DFT results

monoclinic zirconia (space group P2₁/c, monoclinic), Hf-on-Zr substitution (Hf_Zr), charge 0 by DFT (r2SCAN) (remark: such values missed their lab check, which had only other elements) => initial-state ΔBE(Zr 3d) vs. defect-free crystal (single atom at r = 3.3 Å from defect center) 0.00 eV, ΔEB(Zr 3d) relative to the perfect crystal (initial state, mean of 2 atoms 3.4 Å from the defect centre) -0.01 eV, ΔEB(Zr 3d) relative to the perfect crystal (initial state, mean of 3 atoms 3.5 Å from the defect centre) 0.00 eV, initial-state ΔBE(Zr 3d) vs. defect-free crystal (single atom at r = 3.6 Å from defect center) -0.01 eV, initial-state ΔBE(Zr 3d) vs. defect-free crystal (single atom at r = 3.9 Å from defect center) -0.01 eV
HZO (space group Pc, monoclinic), S-on-O substitution (S_O), polar orthorhombic phase, Hf and Zr in alternate (001) planes, charge 0, on the O site with 2 Hf at 2.04 to 2.14 Å and 1 Zr at 2.17 Å by DFT (r2SCAN) (remark: such values missed their lab check, which had only other elements) => initial-state ΔBE(Zr 3d) vs. defect-free crystal (single atom at r = 2.5 Å from defect center) -0.23 eV, initial-state ΔBE(Zr 3d) vs. defect-free crystal (single atom at r = 3.0 Å from defect center) 0.15 eV